Simulation summary

At the DFT-PBEsol level, Mn2BiF9 (P-3m1) shows a calculated bandgap of 0.00 eV.